Computed values

otherwise H-covered Si(110), band of the umbrella of SiH3 bonded to Si (one mode per cell) at the reacting site before the step SiH3* → SiH* + H2(g) (at two bonded surface atoms (Si-SiH3 and Si-H)), 1.3 nm² cell; rev-vdW-DF2; harmonic wavenumber 840 cm-1